First-principles data

[r2SCAN] white tin (tin): density of states within about 0.2 eV of the Fermi energy = 0.447 states/eV per atom, mean carrier speed at the Fermi energy = 13.27 10⁵ m/s, unscreened plasma energy averaged over polarisation directions = 9.084 eV, ω_p (basal plane) = 9.338 eV, ħω_p,c = 8.553 eV, mean ρ_0 × λ over crystal directions = 8.635 10⁻¹⁶ Ω m²